Crystal, Symmetry, System, Method, Remark, Result
monoclinic zirconium dioxide, -, "Sc-vacancy pair (Sc_Zr–Vac_O), charge +2, spin 1/2, on the O site with 3 Zr at a mean 2.09 Å, about C1 symmetry, nucleus: O with 2 Zr at 2.05 to 2.18 Å and 1 Sc at 2.11 Å, 2.51 Å from the atom with the most spin", PBEsol on HSE06 geometries, -, Fermi contact hyperfine coupling a_iso of ¹⁷O -17.5 MHz; anisotropic part b of the ¹⁷O hyperfine interaction (A∥ = a_iso + 2b) -26.2 MHz; nuclear quadrupole coupling constant of ¹⁷O 2.03 MHz; atomic spin population (Voronoi partitioning) 0.171 electrons
corundum (aluminum oxide), -, "C-Hf pair (C_Al–Hf_Al), charge +1, spin 1/2, about C3 symmetry, nucleus: O with 4 Al at 1.84 to 2.00 Å, 3.86 Å from the atom with the most spin, mean of 3 alike", PBEsol on HSE06 geometries, this charge is never the stable one, Fermi contact hyperfine coupling a_iso of ¹⁷O -7.98 MHz; anisotropic part b of the ¹⁷O hyperfine interaction (A∥ = a_iso + 2b) -0.88 MHz; nuclear quadrupole coupling constant of ¹⁷O 2.49 MHz; atomic spin population (Voronoi partitioning) 0.006 electrons
baddeleyite-type hafnia, -, "C-In pair (C_O–In_Hf), charge 0, spin 1/2, on the O site with 3 Hf at a mean 2.08 Å, about C1 symmetry, nucleus: O with 2 Hf at 1.98 to 2.05 Å and 1 In at 2.16 Å, 2.78 Å from the atom with the most spin", r²SCAN on HSE06 geometries, in a test radical the isotropic part was over 25% off the all-electron value, Fermi contact hyperfine coupling a_iso of ¹⁷O -13.4 MHz; anisotropic part b of the ¹⁷O hyperfine interaction (A∥ = a_iso + 2b) -2.93 MHz
HfZrO4, Pc, "Ag on Hf's site, polar orthorhombic phase, Hf and Zr in alternate (001) planes, charge +1, spin 1, about C1 symmetry, nucleus: O with 1 Ag at 2.06 Å, 1 Hf at 2.20 Å and 2 Zr at 2.20 to 2.34 Å, 2.52 Å from the atom with the most spin", DD-PBE0 on HSE06 geometries, "a lower, rearranged state exists", Fermi contact hyperfine coupling a_iso of ¹⁷O -10.6 MHz; anisotropic part b of the ¹⁷O hyperfine interaction (A∥ = a_iso + 2b) -5.67 MHz; nuclear quadrupole coupling constant of ¹⁷O -5.30 MHz; atomic spin population (Voronoi partitioning) 0.086 electrons
β-Ga2O3, C2/m, "Fe on Ga's site next to Li on Ga's site, charge +1, spin 3, on the Ga site with 4 O at a mean 1.84 Å and the Ga site with 6 O at a mean 2.00 Å, about C1 symmetry, nucleus: O with 2 Ga at 1.89 to 2.01 Å and 1 Li at 1.92 Å, 3.54 Å from the atom with the most spin", r²SCAN on HSE06 geometries, in a test radical the isotropic part was over 25% off the all-electron value, Fermi contact hyperfine coupling a_iso of ¹⁷O -17.2 MHz; anisotropic part b of the ¹⁷O hyperfine interaction (A∥ = a_iso + 2b) -19.1 MHz
anatase titania, #141, "Al-H pair (Al_Ti–H_i), charge +1, spin 1/2, about Cs symmetry, nucleus: O with 1 Al at 1.92 Å and 2 Ti at 2.08 to 2.35 Å, with the most spin", PBEsol on HSE06 geometries, "a lower, rearranged state exists", Fermi contact hyperfine coupling a_iso of ¹⁷O -27.8 MHz; anisotropic part b of the ¹⁷O hyperfine interaction (A∥ = a_iso + 2b) -99.8 MHz; nuclear quadrupole coupling constant of ¹⁷O -10.1 MHz; atomic spin population (Voronoi partitioning) 0.683 electrons
periclase (magnesia), -, "Ga-vacancy pair (Ga_Mg–Vac_Mg), charge +1, spin 1, about C2v symmetry, nucleus: O with 6 Mg at 2.08 to 2.15 Å, 2.93 Å from the atom with the most spin, mean of 4 alike", DD-PBE0 on HSE06 geometries, -, Fermi contact hyperfine coupling a_iso of ¹⁷O -1.41 MHz; anisotropic part b of the ¹⁷O hyperfine interaction (A∥ = a_iso + 2b) -2.25 MHz; nuclear quadrupole coupling constant of ¹⁷O -0.64 MHz; atomic spin population (Voronoi partitioning) 0.023 electrons
zircon-type hafnium orthosilicate, -, "Si vacancy defect (Vac_Si), charge +2, spin 2, about Cs symmetry, nucleus: O with 1 Si at 1.65 Å and 2 Hf at 2.15 to 2.25 Å, 2.59 Å from the atom with the most spin", HSE, "a lower, rearranged state exists; the state is in doubt", Fermi contact hyperfine coupling a_iso of ¹⁷O -7.08 MHz; anisotropic part b of the ¹⁷O hyperfine interaction (A∥ = a_iso + 2b) 4.64 MHz; nuclear quadrupole coupling constant of ¹⁷O -2.67 MHz; EFG asymmetry parameter η 0.83; atomic spin population (Voronoi partitioning) 0.205 electrons; net s-electron spin within the atom's projector augmented-wave sphere 0.005 electrons